r²SCAN+rVV10 run on YAg₃Te₃(21̄1̄6) surface (R3̄, rhombohedral), outermost layer Ag₂Te₂, subsurface AgTe finished: energy separation of unfilled surface states below the conduction-band bottom = 0.14 eV, isotropic surface stress f (tensile positive) = -0.1 N/m